- Ba3Al2GeSi (space group Imm2, #44), (100) facet, 10.7-Å-thick slab: HSE06 calculated band gap 0.00 eV
- RbK2Br3 (space group P1): PET-OMAD-S+D3(BJ) (machine-learned potential) shear modulus (Hill average) 7.08 GPa, Young's modulus (Hill average) 18.62 GPa, energy of mixing from RbBr and KBr in the R3m structure 4.048 meV/atom, Poisson's ratio (Hill average) 0.315, longitudinal speed of sound in a polycrystal 2.851 km/s, transverse speed of sound in a polycrystal 1.481 km/s
- Y8SbTe4Se3 (space group R-3m, #166): HISS density of states within about 0.4 eV of the Fermi level 0.353 states/eV per atom
- La2Ni3AuAs4 (space group P-4m2, #115), Ni_La×, 30-atom supercell: r2SCAN density of states within about 0.4 eV of the Fermi level 0.460 states/eV per atom
- MnNi2 (space group I4_1/amd, #141), (001) facet, 21.5-Å-thick slab: PBEsol mean distance to the nearest neighbour 2.454 Å, distance between the film's outermost nuclei 19.75 Å, shortest distance between two atoms 2.421 Å
- Co2Se3, (0001) thin film, thickness ≈ 10 Å, Mn substituted for the outermost Co: PBEsol (remark: doubtful: the cells may differ in a second way, such as a distortion that only some of them made, so their differences needn't come from the stated change) density of states within about 0.2 eV of the Fermi level 0.578 states/eV per atom
- AuCuInSn3 (space group P3m1, #156): HSE12s density of states within about 0.4 eV of the Fermi level 0.333 states/eV per atom
- SbS2 (space group C2/m, #12), Te_Sb (site 2 of 2), on 1 of 12 sublattice sites: HSE06+D3(BJ) calculated widest gap near the Fermi level 1.011 eV, calculated gap between filled and empty levels 0.000 eV
- TeS2 (space group C2, #5), isolated sheet, number of layers: 4: r2SCAN+D3(BJ) mean electron mass 0.78 m_e
- Sn3Br2I4 (space group P-3m1, #164), Se_Br, with 25% selenium: r2SCAN (remark: doubtful: the moment doesn't fit the electron count, so bands are partly filled on this k-mesh) net spin moment of the cell 0.518 μB, largest spin moment on one atom 0.220 μB
- Ta5Cu4Ge4 (space group I4/m, #87): PET-OMat-S (machine-learned potential) shear modulus (Hill average) 79.99 GPa, Young's modulus (Hill average) 208.4 GPa, Poisson's ratio (Hill average) 0.303, longitudinal speed of sound in a polycrystal 4.802 km/s, transverse speed of sound in a polycrystal 2.553 km/s, elastic Debye temperature 343.7 K
- Ru5Rh, (100) thin film, approximately 12 Å in thickness, {10-11}-oriented in the parent hexagonal frame, silver in place of the outermost ruthenium: HISS work function 4.89 eV
- Al3PAs2 (space group Imm2, #44), Ti_Al (next to 2 As and 2 P), on 1 of 15 sublattice sites: HSE06 (remark: doubtful) calculated widest gap near the Fermi level 1.792 eV
- ScAl2CNO (space group R-3m, #166), La_Sc (next to 6 C), on 1 of 6 sublattice sites: r2SCAN+rVV10 (remark: doubtful: it includes the strain energy of another functional's geometry) substitution energy 3.58 eV
- Mg2Hg2SeS3 (space group Pm, #6): PBEsol bulk modulus 55 GPa
- TeSe2 (space group C2, #5), isolated sheet, number of layers: 1: evGW0@r2SCAN calculated band gap 3.63 eV